Co10SiGe in #12 by PBEsol+SOC (remark: doubtful: it includes the strain energy of another functional's geometry) -> mixing enthalpy with respect to Cmmm Co5Ge and Cmmm Co5Si 3.317 meV per atom